DFT results

TcCo2RhP2 (space group Pmn2_1) / r2SCAN+rVV10 / magnetic moment: 0.49 Bohr magnetons per atom
K2AgTaS4 (space group Fddd) / r2SCAN+rVV10 / magnetic moment: 0.00 Bohr magnetons per atom